First-principles data

compound, symmetry, method, result
ZnPtTeO6, #102, DFT (r2SCAN), electron Fröhlich coupling constant 0.769; electron polaron binding energy 50 meV; m*_pol (electron) 0.54 m_0; dimensionless Fröhlich hole–phonon coupling constant 2.68; binding energy of the hole polaron 178 meV; polaron effective mass m_p* (holes) 8.8 m_0
BaAlGeH, P3m1, DFT (r2SCAN), lattice vibrational free energy at 50 K 70 meV atom⁻¹; lattice vibrational free energy at 100 K 67 meV atom⁻¹; lattice vibrational free energy at 200 K 51 meV atom⁻¹; lattice vibrational free energy at 298 K 27 meV atom⁻¹; lattice vibrational free energy at 600 K -82 meV atom⁻¹; lattice vibrational free energy at 1000 K -280 meV atom⁻¹